{"formula": "Ba₄CoS₅", "sg": "Pmc2₁", "xc": "r2SCAN", "calculated minimum direct band gap [eV]": 1.42}
{"formula": "LiAlGe2As4", "sg": "I-4", "xc": "HSE06", "calculated minimum direct band gap [eV]": 1.49}
{"formula": "Sr₂ZrSe₄", "sg": "P2₁/m", "xc": "r2SCAN", "calculated minimum direct band gap [eV]": 0.91}
{"formula": "CaCr₂S₄", "sg": "Pnma", "xc": "HSE06", "calculated minimum direct band gap [eV]": 2.11}
{"formula": "GdIBr", "sg": "P63mc", "xc": "HSE06", "calculated minimum direct band gap [eV]": 1.47}
{"formula": "Na₃BO₃ (trisodium orthoborate)", "sg": "Cmcm", "xc": "HSE06", "calculated minimum direct band gap [eV]": 4.41}
{"formula": "Ca₂TcSiO₆", "sg": "P2₁/c", "xc": "HSE06", "calculated minimum direct band gap [eV]": 3.06, "volumetric mass density [g/cc]": 4.86, "energy relative to the most stable decomposition products [meV atom⁻¹]": 130}
{"formula": "In₁₃P₁₁S₃", "sg": "P3", "xc": "HSE06", "calculated minimum direct band gap [eV]": 1.09}
{"formula": "Al3Sn2F17", "sg": "C2/m", "xc": "HSE06", "calculated minimum direct band gap [eV]": 6.15}
{"formula": "ferroelectric orthorhombic hafnium(IV) oxide", "xc": "HSE06", "calculated minimum direct band gap [eV]": 6.33, "experiment": "HfO2 (phase not stated): smallest direct gap = 5.9 eV"}
{"formula": "Zn₂HfO₄", "sg": "Pnnm", "xc": "r2SCAN", "calculated minimum direct band gap [eV]": 3.08}
{"formula": "ZnPtS₂", "sg": "P4₂/mmc", "xc": "r2SCAN+rVV10", "calculated minimum direct band gap [eV]": 1.66}